r2SCAN+rVV10 run on polar Pca2₁ phase of Hf0.5Zr0.5O2 with 12.5 cat.% Al and 12.5 cat.% Nb, at zero stress, single quasirandom Hf12Zr12Al4Nb4O64 supercell without domain walls, tensor axes: 1 long axis, 3 along P (P = 0 in fluorite) (remark: not checked against measurements) finished: C11 = 230 GPa, C22 = 363 GPa, C33 = 350 GPa, C23 = 116 GPa, C13 = 46 GPa, C12 = 87 GPa